At the HSE06 level, a P substitutional on N (site 4 of 4) in N2ScY (Cmmm, #65) (1/24 substitution) shows a computed widest gap near the Fermi level of 0.823 eV and a computed gap between filled and empty levels of 0.823 eV. At the PBEsol level, Mo3V (Fm-3m, #225) shows a density of states within about 0.4 eV of the Fermi level of 0.548 states/eV per atom.